* amorphous SiO2 with 4.1 OH groups/nm², C atom (in C2H6ClSi; bonded to 3 H and Si; one of 2 alike) of the adsorbed product of the step O-H* + SiMe3Cl → O-SiMe2Cl* + CH4, surface coverage 0.69 nm⁻²: HSE06 ΔSCF on r²SCAN+rVV10 geometries (remark: not checked against measurements; one small patch, and a learned potential made the glass; the surface is metastable, as it has a lower form; the product may have lower forms) C 1s core-electron binding energy shift (ΔCEBE) from the C site with 3 H and one Si as bonded neighbours in an isolated SiMe3Cl molecule 0.03 eV
* Ta_1 on clean TaC(100): transition-state theory on RPBE with r²SCAN+rVV10's prefactor (remark: the same calculation in r2SCAN+rVV10 missed its lab check on barriers) single-path hopping rate in the most favourable direction at 25 °C 82000 s⁻¹, single-path hopping rate in the most favourable direction at 100 °C 2.2e+06 s⁻¹, single-path hopping rate in the most favourable direction at 250 °C 9.7e+07 s⁻¹, single-path hopping rate in the most favourable direction at 400 °C 7.8e+08 s⁻¹
* Ni(CH2CHCH2)Cp adsorbed on Al/Ni-terminated NiAl(110): rev-vdW-DF2 (remark: this method missed its lab check on binding energies) adsorption free energy in the harmonic approximation at 200 °C and 10 Pa 0.66 eV, adsorption free energy in the harmonic approximation at 300 °C and 10 Pa 0.91 eV, adsorption free energy in the harmonic approximation at 400 °C and 10 Pa 1.15 eV
* 4H-carborundum, substitutional Be impurity at the C site, 4H structure, beryllium shifted off the quasicubic carbon site to an interstitial-like position next to the vacancy, 1×10²⁰ defects per cm³ in the +4 charge state, ignoring scattering by free carriers: PBEsol (partly with r²SCAN force constants) + T-matrix and Boltzmann transport (remark: the same calculation in r2SCAN missed its lab check on dopants that give free carriers; the defect's scattering is probably a little low; from a small supercell, whose images affect the defect strongly) mean phonon-defect scattering rate at 2 THz (force-constant perturbation only) 0.36 ns⁻¹, mean phonon-defect scattering rate at 3 THz (force-constant perturbation only) 2.7 ns⁻¹, mean phonon-defect scattering rate at 4 THz (force-constant perturbation only) 63 ns⁻¹, mean phonon-defect scattering rate at 6 THz (force-constant perturbation only) 210 ns⁻¹, mean phonon-defect scattering rate at 8 THz (force-constant perturbation only) 120 ns⁻¹, mean phonon-defect scattering rate at 12 THz (force-constant perturbation only) 170 ns⁻¹
* zinc blende boron monophosphide, substitutional Sb impurity at the B site, net charge: +1, unpaired electrons: 1: HSE06 (remark: from a small supercell, whose images affect the defect strongly) Sb-P bond length (3 nearest P atoms) 2.35 Å, Sb–P bond-stretching force constant (3 nearest P neighbours) 14.3 eV/Å², Sb–P distance (4th nearest P atom) 2.35 Å, Sb–P stretching force constant for the 4th nearest P atom 15.5 eV/Å²
* initially bare α-MoO3(010), after replacing 0.8 O per nm² by 2 F each, reaction O(surface) + 2 HF(g) → 2 F(surface) + H2O(g), 1.29 nm² cell: rev-vdW-DF2//r²SCAN+rVV10 (remark: not checked against measurements; the slab may be too thin) average reaction energy from zero to this coverage 0.14 eV
* gallium(III) phosphide (F-43m), Se substituting for P at an intrinsic stacking fault (ISF) on (111), net charge +1 e: r²SCAN (VASP) Q_Bader(Se), site nearest the fault plane -0.8 e, d_min(Se–Ga) at the site closest to the fault plane 2.532 Å, Se off-site displacement (site nearest the fault plane) 0.00 Å, net atomic charge of Se from Bader analysis, far from the fault -0.7 e, shortest Se–Ga bond length far from the fault 2.529 Å, off-center displacement of Se far from the fault 0.00 Å
* a-InGaZnO4 model prepared by cooling at 270 K/ps, O atom (bonded to 1 In and 3 Zn; 3.06 Å from the defect) at interstitial H (charge -1; as H on metal; nearest metals Zn at 1.6 Å, In at 1.9 Å, Zn at 2.9 Å, In at 3.1 Å and Ga at 3.2 Å): HSE06 on r²SCAN geometries (remark: such values missed their lab check; a learned potential made the glass; usually not the lowest form at this charge; the sign means little, as η is near 1) ¹⁷O NMR quadrupolar coupling parameter C_Q -1.78 MHz